Computed values

- PrNbO4(22-1)/RbTmS2(0001) junction: r2SCAN+rVV10 work of separation 0.220 J/m², shortest distance across 2.99 Å, interface dipole 1.31 eV
- C2/c Cu6Sn5(100) on F-43m CdS(110): r2SCAN+rVV10 with HSE06 band edges (remark: this method failed a lab check: a barrier's change between two metals on one substrate) electron barrier 0.131 eV, hole barrier 1.98 eV
- P63/mmc Zr(0001) on P63/mmc Hf(0001): r2SCAN+rVV10 work of separation 4.14 J/m², shortest distance across 3.14 Å, contact potential -0.204 eV
- monolayer MoSeS stacked on monolayer PbI2: HSE06 with r2SCAN's spin-orbit shift calculated lower sheet's gap 2.54 eV, calculated upper sheet's gap 1.94 eV
- NdB6(111)/MoC(11-20) junction: r2SCAN+rVV10 work of separation 3.40 J/m², shortest distance across 1.62 Å, contact potential -0.134 eV
- Hf3Rh2C2 in P-3m1: r2SCAN meta-GGA volume 14.5 Å³/atom
- LaPt2(110)/cubic CdSe(110) contact: r2SCAN+rVV10 with HSE06 band edges (remark: this method failed a lab check: a barrier's change between two metals on one substrate) electron barrier -0.280 eV, hole barrier 1.67 eV
- P4/mmm MnPt(001) on F-43m ZnSe(100): r2SCAN+rVV10 (remark: this method failed a lab check: work of separation) work of separation 1.64 J/m²
- cubic CdSe(111)A with a GeSb2Te4(0001) overlayer: r2SCAN+rVV10 with HSE06 band edges valence offset (film less substrate) 0.441 eV, conduction offset (film less substrate) -0.721 eV
- Al(100)/Ca4Al6O13(100) junction: r2SCAN+rVV10 shortest distance across 1.79 Å, interface dipole 1.76 eV
- Al0.8125Ga0.1875As/AlAs0.875P0.125 on GaAs(001): HSE06+SOC electron barrier from the first layer into the second -0.157 eV, hole barrier from the first layer into the second 0.164 eV, calculated first layer's gap 1.97 eV, calculated second layer's gap 1.97 eV
- KCl(100)/WSe2(0001) junction: r2SCAN+rVV10 work of separation 0.227 J/m², shortest distance across 3.53 Å, interface dipole -0.209 eV